Calculated properties

silicon vacancy near the interface of SiO2 with the (001) surface of relaxed Si0.5Ge0.5, depth in Si0.5Ge0.5 = 8.9 Å relative to interface 2, first-shell neighbours 2×Ge, 2×Si / r2SCAN meta-GGA (remark: one site in one model; shallow levels aren't counted) / lowest-energy charge state with the Fermi level at the Si0.5Ge0.5 valence band edge 0.00 e / thermodynamically stable charge state at E_F = E_CBM in Si0.5Ge0.5 -2 e